Computed values

crystal & space group & case & method & remark & result \\
\hline
β-Si$_3$N$_4$(0001) (6.0 NH$_2$/nm², 6.0 NH/nm²) & - & surface N atom (bonded to 2 H and Si, and to Hf of the adsorbate; donating an H bond to N; level with the adsorbate-free surface's top heavy atom; one of 2 alike) beside the adsorbed product of the step Hf-N-H* + WF6 → Hf-N-WF5* + HF (earlier: HfCl4 binds at N-H and loses Cl as HCl, then NH3 replaces the grafted group's Cl with NH2, releasing HCl (three times)), areal coverage of 0.67 per square nanometer & r²SCAN ΔSCF on r²SCAN+rVV10 geometries & its lab check passed, but had no case like this; the product may have lower forms & N 1s core-electron binding energy (CEBE) from the adsorbate-free substrate's vacuum level on a scale anchored to one measured line 402.61 eV; ΔE$_B$(N 1s) relative to the substrate line 2.19 eV; N 1s initial-state shift vs. the substrate line 1.50 eV; N 1s XPS shift due to final-state effects, measured from the substrate's own peak 0.69 eV \\
HCl adsorbate on a bare m-HfO$_2$($\bar{1}$11) slab & - & coverage 0.76 per nm², reacted: split into Cl (on Hf) and H (on O), 1 Cl-H bond opened & RPBE-D3//r²SCAN+rVV10 & not checked against measurements & reactive adsorption energy from the gas (negative if exothermic) -1.76 eV \\
dissociation of adsorbed SiH$_2$Br$_2$ into adsorbed SiHBr$_2$ and H on Si/Ti-terminated C54 TiSi$_2$(131) (a < b < c setting) & - & - & rev-vdW-DF2 & not checked against measurements; an adsorbate has partly split & surface reaction energy ΔE, each adsorbate in its own cell -0.49 eV \\
B–F bond cleavage in [B(OH)$_3$-F]⁻ by OH⁻ in aqueous solution & - & microsolvated by 3 additional H2O, c(etchant) = 1 mol/L, dissociative path & ωB97M-V/C-PCM//B3LYP-D4 & this method missed its lab check; continuum solvation is poor at so high a charge & activation free energy at 25 °C (largest rise from the reactants or any earlier minimum) 53.0 kJ/mol; common logarithm of the transition-state theory (TST) rate per bond per second in 1 molar etchant at 25 °C 3.5 \\
cobalt & Fm$\bar{3}$m & F$_{i}$ diffusion, FM state, at the energy maximum along the 3D migration path, F 7-fold coordinated to Co & RPBE & - & nearest F–Co separation 1.92 Å; d(F–nearest ideal Co site) 1.47 Å; jump length of F 1.54 Å \\
TiI₄/Si(100)-p(2×2), clean surface with buckled dimers & - & not dissociated, surface concentration 0.85E14 cm-2 & r²SCAN+rVV10 & this method missed its lab check; at best metastable, as a reacted form is lower in r2SCAN+rVV10 & adsorption energy (negative if bound) -2.84 eV \\
reaction 1/2 [RhCl(CO)2]2(g) + 1/2 H2(g) → Rh(s) + 2 CO(g) + HCl(g) & - & - & r²SCAN+rVV10//rev-vdW-DF2 & this method missed its lab check, putting depositions too far uphill & reaction energy (electronic) 1.75 eV; reaction free energy at 200 °C with each gas at 1 bar 0.28 eV; reaction free energy at 300 °C with each gas at 1 bar 0.00 eV; reaction free energy at 400 °C with each gas at 1 bar -0.28 eV \\
gas-phase dissociative electron attachment e⁻ + CoCp → Co⁻ + Cp & - & - & B2GP-PLYP-D3(BJ)//ωB97X-D3(BJ) & not checked against measurements & 0 K thermochemical threshold energy 2.12 eV \\
Cl atom transfer from adsorbed Al(CH$_3$)Cl$_2$ to the Al-terminated θ-CuAl$_2$(001) surface, leaving Al(CH$_3$)Cl* & - & - & rev-vdW-DF2 & - & d$_{TS}$(Al-Cl), breaking bond 3.24 Å; abs(ν$_{imag}$) at the TS, rigid slab 71 cm^-1; q$_{ads}$(TS), net Bader charge -1.36 e; E$_{ZPE}$(TS) − E$_{ZPE}$(IS) -0.02 eV \\
Cl_Si substitutional defect at the (114) symmetric [1$\bar{1}$0]-tilt grain boundary in C11b WSi$_2$ & - & solute swapped for a Si atom 0.7 Å from the plane of the boundary, one per 0.82 nm² of boundary area & r²SCAN & not checked against measurements & E$_{seg}$ relative to a substitutional site in bulk WSi$_2$ (negative if bound) -1.37 eV \\
zinc-blende boron phosphide & F$\bar{4}$3m & Ti-for-B substitution (Ti$_{B}$), q = +1, Ti relaxed off-site, no electron–phonon scattering & HSE06 (partly with r²SCAN force constants) + T-matrix and Boltzmann transport & the same calculation in r2SCAN missed its lab check on dopants that give free carriers; from a small supercell, whose images affect the defect strongly & defect density threshold for 10% suppression of κ$_{ph}$ at T = 300 K 1.3e+18 per cm³; defect density threshold for 50% suppression of κ$_{ph}$ at T = 300 K 2.5e+19 per cm³ \\
CH$_3$CCH/Mo(110) adsorption system & - & - & detailed balance with unit sticking on optB88-vdW//rev-vdW-DF2 & the same calculation in rev-vdW-DF2 missed its lab check on binding energies & log10 of the rate constant for desorption in s⁻¹ at 200 °C -23.4; log10 of the rate constant for desorption in s⁻¹ at 300 °C -16.2; log10 of the rate constant for desorption in s⁻¹ at 400 °C -11.3 \\
reaction AlH2(Me-amd)* → AlH(Me-amd)* + H* on Al/Ni-terminated NiAl(110) & - & Me-amd: N,N'-dimethylacetamidinate & r²SCAN+rVV10//rev-vdW-DF2 & this method puts whole depositions too far uphill & surface reaction energy ΔE, each adsorbate in its own cell -0.21 eV \\
Ge(100)-(2×1):H,OH (one of each per dimer, OH at the same end of every dimer in a row) & - & band of the symmetric C-H stretch of CH2 bonded to C and N (2 modes per cell) at the reacting site after the step O-H* + Hf(NEtMe)4 → O-Hf(NEtMe)3* + HNEtMe, cell area 1.3 nm² & rev-vdW-DF2 & not checked against measurements; the product may have lower forms & out-of-plane IR intensity per cell 14 km/mol \\
OH-terminated amorphous Ta$_2$O$_5$ (4.7 OH nm⁻²) & - & reaction C2H5O* → C2H4 + O* + H* at a full inhibitor layer of ethanol (bound by EtOH + OH* → C2H5O* + H2O; 4.7 per nm²), 1.27 nm² supercell & r²SCAN+rVV10 & one patch of a glass that a learned potential made; the slab has a lower form & atoms-in-molecules (AIM) charge of the reacting H atom at the transition state 0.44 e \\
shorted metal-ferroelectric-metal structure of Pca2_1 Hf$_{0.5}$Zr$_{0.5}$O$_2$(001) with W(110) as top and bottom electrodes & - & 8 cation planes thick, ordered alloy, bcc W strained to fit the film, abrupt single-domain model, polarization counted from cubic fluorite, with 1 O removed for each outermost cation at its top interface & PBEsol on r²SCAN+rVV10 geometries & not checked against measurements; such voltages were far off in lab checks, mostly with the wrong sign & built-in voltage (Φ$_{Bn}$,top − Φ$_{Bn}$,bottom)/q at D = 0 -0.60 V \\
added molybdenum atom in borosilicate glass with B:Si = 4:15 & - & net charge +3, Fermi energy at midgap, cell average over ground-state sites & PBEsol on r²SCAN geometries & not checked against measurements; the glass is a bond-switching model & solution energy referenced to bulk Mo 9.49 eV; formation energy with μ_Mo set to the energy of an isolated Mo atom 2.38 eV \\
Ti-alloyed polar Pca2₁ ZrO$_2$ with Ti on 12.5% of cation sites & - & fully relaxed, one Zr$_{28}$Ti$_4$O$_{64}$ special quasirandom structure (SQS), single-domain, x_1 along the long axis and x_3 along P, with P referenced to fluorite & HSE06 & not checked against measurements & piezoelectric stress coefficient e$_{33}$ -3.21 C/m2; piezoelectric stress coefficient e$_{31}$ -5.42 C/m2; piezoelectric stress coefficient e$_{32}$ -3.62 C/m2; piezoelectric stress coefficient e$_{15}$ -0.66 C/m2; piezoelectric stress coefficient e$_{24}$ 0.51 C/m2 \\
layered hexagonal (held flat) Ga0.75Sc0.25N with O on 6.25% of the anion sites and compensating vacancies on 2.08% of the cation sites & - & stress-free, one quasi-random Ga35Sc12N45O3 cell & HSE06 on r²SCAN+rVV10 geometries & not checked against measurements & ΔE vs. wurtzite (B4) 253.4 meV per formula unit \\
free-standing Hf$_{0.5}$Zr$_{0.5}$O$_2$ slab (parent phase: polar orthorhombic Pca21, orientation: (001), cation layers: 6) & - & polar direction c, Hf/Zr/Hf/Zr plane sequence, 1×2 slab cell, O²⁻ addition (positive face) and removal (negative face), 1 of each per 53 Å² cell & r²SCAN+rVV10 & not checked against measurements; it may have no barrier to the lower form; only metastable & bond length averaged over cation layer 1 counting inward from the face toward which the polarization points 2.039 Å; bond length averaged over cation layer 2 counting inward from the face toward which the polarization points 2.135 Å; bond length averaged over cation layer 3 counting inward from the face toward which the polarization points 2.148 Å; bond length averaged over cation layer 4 counting inward from the face toward which the polarization points 2.137 Å; bond length averaged over cation layer 5 counting inward from the face toward which the polarization points 2.137 Å; bond length averaged over cation layer 6 counting inward from the face toward which the polarization points 2.047 Å \\
Σ19 (532)[-111] symmetric tilt grain boundary in rock-salt TiN & - & - & r²SCAN + Landauer transport & this method missed its lab check on pure metals' clean boundaries; may not be converged & AR 1.28 fΩ m²; mean electron reflection probability 62.1 %; ballistic Landauer conductance per unit area 0.4857 ×10¹⁵ S/m² \\
adsorbate-free Ru (0001) facet & - & C atom (in C2H6Si; bonded to 3 H and Si) of the adsorbed product of the step SiMe3* → SiMe2* + Me* (earlier: SiMe3(NMe2) dissociates at its bond to NMe2), areal coverage of 0.99 per square nanometer & r²SCAN on r²SCAN+rVV10 geometries & the product may have lower forms & Bader atomic charge q(C) in the electronic ground state -0.67 e; final-state partial charge on C from Bader analysis, including the charge of the core hole -1.36 e; core-hole-induced increase in the adsorbate's Bader electron count (overestimates CT) 0.87 \\
isolated Ni⁰–Cs⁰ atom pair & - & lowest state found, V(r)/(Z_1Z_2e²/4πε_0r) & scalar-relativistic r²SCAN & not checked against measurements & screening function φ(1.3 Å) 0.00214; screening function φ(1.4 Å) 0.00142; screening function φ(1.5 Å) 0.000912; screening function φ(1.6 Å) 0.000558; screening function φ(1.8 Å) 0.000152; screening function φ(2 Å) -1.65e-05 \\
a (001) superlattice of rock-salt SrO and BaO & - & 2 and 2 cation planes in turn, stress-free, space group P4/nmm, pseudocubic axes a ≤ b & GGA-PBEsol & the same calculation in r2SCAN+rVV10 missed its lab check & soft-mode frequency (E ∥ a) 126 cm^-1; soft phonon frequency for polarization along b 126 cm^-1; frequency of the soft mode polarized along c 116 cm^-1; soft-mode fraction of the ionic dielectric constant along a 0.81; b-axis soft-mode contribution normalized to the b-axis ionic dielectric constant 0.81; proportion of the ionic dielectric response along c arising from the soft phonon 0.68 \\